Computed values

MgAgAs-type ErAuSn by r²SCAN → bulk modulus 94 GPa
ZrIr$_2$Zn (space group P4/mmm) by r²SCAN → bulk modulus 219 GPa
NbFePt$_4$ (space group C2/m) by r²SCAN → bulk modulus 245 GPa
Ti$_5$TaC$_6$ (space group C2/m) by r²SCAN → bulk modulus 276 GPa
C$_{13}$H$_{18}$N$_2$O$_4$ (space group Cc) by r2SCAN+rVV10 → bulk modulus 13 GPa
Ba$_2$Pd$_2$Al (space group Fdd2) by r²SCAN → bulk modulus 42 GPa
MnIrPdAl (space group I$\bar{4}$m2) by r²SCAN → bulk modulus 196 GPa
Hf3GeC2 (space group P63/mmc) by r²SCAN → bulk modulus 185 GPa
BaRuIrSi$_2$ (space group I$\bar{4}$m2) by r²SCAN → bulk modulus 78 GPa
rocksalt calcium polonide by r2SCAN+rVV10 → bulk modulus 37 GPa
SrP$_{15}$ (space group P$\bar{1}$) by r2SCAN+rVV10 → bulk modulus 31 GPa
Ag$_2$Zn$_3$Al$_2$ (space group C2/m) by r²SCAN → bulk modulus 92 GPa
Sc$_2$CO (space group Pmmn) by r²SCAN → bulk modulus 174 GPa
Sc$_2$PdPtGa$_4$ (space group Amm2) by r²SCAN → bulk modulus 124 GPa
Hf$_2$NbGe$_6$ (space group C222) by r²SCAN → bulk modulus 136 GPa
BaAg$_9$Zn$_3$ (space group C2/m) by r²SCAN → bulk modulus 77 GPa